Task: estimate the DFT (r2SCAN) result for Ti$_6$IrPd (I4/mmm, No. 139).
Answer: EFG V$_{zz}$ (Ir) -27.2 ×10²¹ V/m², EFG asymmetry parameter η at the Ir site 0.00, Ir NQCC (absolute value) 536 MHz and highest Ir NQR frequency 268 MHz